At the SCAN level, MoCo2NiSi8 (R3m) shows a density of states N(E) averaged over approximately EF ± 0.4 eV of 0.308 states/eV per atom.
At the optB88-vdW level, Ta3VS10 (Pmm2) (at 4 GPa) shows a density of states N(E) averaged over approximately EF ± 0.4 eV of 0.448 states/eV per atom.
According to r2SCAN, Ni7AuIn4 (P2/m) (+4.5% shear strain between [100] and [010]) has a density of states N(E) averaged over approximately EF ± 0.4 eV of 0.663 states/eV per atom, a ΔE vs. the undeformed cell of 3.318 meV per atom and a shear component of the stress tensor of 1.572 GPa.
According to AM05, Mo2CrN3 (Cmc2_1, No. 36) (-1.2% equibiaxial strain in (001)) has a density of states N(E) averaged over approximately EF ± 0.4 eV of 0.617 states/eV per atom.
According to PBEsol, Ru3PtNi8 (C2/m, No. 12) (in the unit cell of Fe3PtNi8) has a density of states N(E) averaged over approximately EF ± 0.4 eV of 1.644 states/eV per atom.
According to GFN1-xTB (tight binding), TiMo2SnS8 (C2/m) (+0.75% uniaxial strain along [100]) (remark: doubtful: it relaxed to a cell whose proportions differ from the given one's by over 8%) has a density of states N(E) averaged over approximately EF ± 0.4 eV of 0.676 states/eV per atom, a ΔE vs. the undeformed cell of 0.292 meV per atom and an axial stress under uniaxial loading (tensile positive) of 0.377 GPa.
At the r2SCAN level, Re4SeTe7 (P3m1) shows a density of states N(E) averaged over approximately EF ± 0.4 eV of 0.756 states/eV per atom.
According to MS2, TiNb3Ru8Al4 (R-3m, No. 166) has a density of states N(E) averaged over approximately EF ± 0.4 eV of 0.264 states/eV per atom.
At the GFN1-xTB (tight binding) level, ZrMo2ReS8 (P3m1) (+2.4% biaxial strain in the (0001) plane) (remark: doubtful: it relaxed to a cell whose proportions differ from the given one's by over 8%) shows a density of states N(E) averaged over approximately EF ± 0.4 eV of 0.280 states/eV per atom, a ΔE vs. the undeformed cell of 11.87 meV per atom and a direction-averaged in-plane stress σip (positive for tension) of 4.146 GPa.
According to PBE+D3(BJ), TaMo3S8 (Imm2) (+1% uniaxial strain along [010], other dimensions held) has a density of states N(E) averaged over approximately EF ± 0.4 eV of 0.231 states/eV per atom, a ΔE vs. the undeformed cell of 0.224 meV per atom and an axial stress under uniaxial loading (tensile positive) of 0.650 GPa.
At the r2SCAN level, Au5Cu3Sn8 (P-3m1, No. 164) shows a density of states N(E) averaged over approximately EF ± 0.4 eV of 0.329 states/eV per atom.
At the PBEsol level, B7N6P (I-4m2) (+0.75% biaxial strain in the (001) plane) shows a density of states N(E) averaged over approximately EF ± 0.4 eV of 0.023 states/eV per atom, a ΔE vs. the undeformed cell of 1.120 meV per atom and a direction-averaged in-plane stress σip (positive for tension) of 4.117 GPa.
At the r2SCAN level, W3FeB8 (P3m1, No. 156) shows a density of states N(E) averaged over approximately EF ± 0.4 eV of 0.254 states/eV per atom, a spin polarisation of the electronic states near the Fermi level of -14.14 % and a max. atomic spin moment ms of 1.914 Bohr magnetons.
At the PBE level, InB2N3 (P63/mmc) shows a density of states N(E) averaged over approximately EF ± 0.4 eV of 0.114 states/eV per atom.
According to AM05, Nb4Pd3P8 (P-4m2, No. 115) has a density of states N(E) averaged over approximately EF ± 0.4 eV of 0.410 states/eV per atom.
At the rSCAN level, L10 PtPd (remark: doubtful) shows a density of states N(E) averaged over approximately EF ± 0.4 eV of 1.509 states/eV per atom.
At the r²SCAN+rVV10 level, WReS2Te2 (Pm, No. 6) shows a density of states N(E) averaged over approximately EF ± 0.4 eV of 0.326 states/eV per atom.
At the PBEsol level, TiCrN2 (P2/m, No. 10) (shear strain of +1.5% between the [001] and [010] directions) shows a density of states N(E) averaged over approximately EF ± 0.4 eV of 0.427 states/eV per atom, a spin polarisation of the electronic states near the Fermi level of 0.41 %, a max. atomic spin moment ms of 2.210 Bohr magnetons, a ΔE vs. the undeformed cell of 1.291 meV per atom and a shear component of the stress tensor of 3.117 GPa.
At the LDA level, CoNi3Si2 (P21/m) (+2.4% biaxial strain in the (001) plane) shows a density of states N(E) averaged over approximately EF ± 0.4 eV of 0.516 states/eV per atom, a ΔE vs. the undeformed cell of 12.94 meV per atom and a direction-averaged in-plane stress σip (positive for tension) of 7.997 GPa.
According to LDA (VWN), Pt2Ge (Pnma, No. 62) (in the unit cell of Co2Ge) has a density of states N(E) averaged over approximately EF ± 0.4 eV of 0.311 states/eV per atom.
At the AM05 level, ordered Ta2.5Nb2.5Si3 (I-4, No. 82) shows a density of states N(E) averaged over approximately EF ± 0.4 eV of 0.396 states/eV per atom.
At the PBEsol level, PdAu2In3 (Cmmm, No. 65) (-3% biaxial strain parallel to (100), zero out-of-plane strain) (remark: doubtful) shows a density of states N(E) averaged over approximately EF ± 0.4 eV of 0.353 states/eV per atom and a ΔE vs. the undeformed cell of 23.79 meV per atom.
At the PBE level, TaNbTiN3 (P-6m2, No. 187) (uniaxial ε_[11-20] = +2%, ε⊥ = 0) shows a density of states N(E) averaged over approximately EF ± 0.4 eV of 0.374 states/eV per atom, a ΔE vs. the undeformed cell of 7.055 meV per atom and an axial stress under uniaxial loading (tensile positive) of 10.78 GPa.
According to r²SCAN+rVV10, TiNbW2S4Se4 (P-6m2, No. 187) has a density of states N(E) averaged over approximately EF ± 0.4 eV of 0.414 states/eV per atom.